DFT results

Compound	Space group	Theory	(ρλ)_max (worst transport axis) [×10⁻¹⁶ Ω m²]
La2NSe	R-3m	r2SCAN meta-GGA	32.1
Ni2SbSe3	R-3m	r²SCAN+rVV10	25.2